Computed values

| formula | symmetry | theory | remark | highest Γ-point phonon frequency [cm⁻¹] |
|---|---|---|---|---|
| orthorhombic MnTaZn | Ama2, orthorhombic | PET-OMat-S (machine-learned potential) | without LO-TO splitting | 364 |